First-principles data

Formula & Symmetry & Functional & Result \\
\hline
GeSi3 & R-3m & the study of doping limits (r2SCAN+rVV10, against HSE06's band edges) & n-type pinning energy below the CBM -1.28 eV \\
Ga2Zn2S5 & P21, monoclinic & the study of doping limits (r2SCAN, against HSE06's band edges) & n-type pinning energy below the CBM 1.12 eV \\
Ir3La13O24 & R-3, rhombohedral & the study of doping limits (r2SCAN, against HSE06's band edges) & n-type pinning energy below the CBM 2.70 eV \\
B2AsP & P-4m2, tetragonal & the study of doping limits (r2SCAN, against HSE06's band edges) & n-type pinning energy below the CBM -0.33 eV; p-type dopability limit above the valence band edge -1.02 eV \\
NdZnAsO & P63mc & the study of doping limits (r2SCAN, against HSE06's band edges) & n-type pinning energy below the CBM 0.25 eV; p-type dopability limit above the valence band edge -0.57 eV \\
Zr2Cu3NaO6 & C2/m, monoclinic & the study of doping limits (r2SCAN, against HSE06's band edges) & n-type pinning energy below the CBM 1.92 eV \\
ordered Mg0.5Zn0.5SiAs2 & I-4, tetragonal & the study of doping limits (r2SCAN, against HSE06's band edges) & n-type pinning energy below the CBM 0.34 eV; p-type dopability limit above the valence band edge 0.18 eV \\
SnMgCu2Te4 & I-42m, tetragonal & the study of doping limits (r2SCAN+rVV10, against HSE06's band edges) & n-type pinning energy below the CBM 0.50 eV; p-type dopability limit above the valence band edge -0.02 eV \\
ordered MgIn0.25Ga1.75Te4 & P1, triclinic & the study of doping limits (r2SCAN, against HSE06's band edges) & n-type pinning energy below the CBM 0.22 eV; p-type dopability limit above the valence band edge 0.93 eV; lesser of the p-type doping limit above EV and the n-type doping limit below EC 0.22 eV \\
ordered Mg0.5Zn0.5Te & P3m1, trigonal & the study of doping limits (r2SCAN+rVV10, against HSE06's band edges) & n-type pinning energy below the CBM 0.08 eV \\
In2Tl2SiS6 & I4/mcm, tetragonal & the study of doping limits (r2SCAN+rVV10, against HSE06's band edges) & n-type pinning energy below the CBM 1.16 eV \\
AlAc3Te6 & P21212, orthorhombic & the study of doping limits (r2SCAN, against HSE06's band edges) & n-type pinning energy below the CBM -0.35 eV \\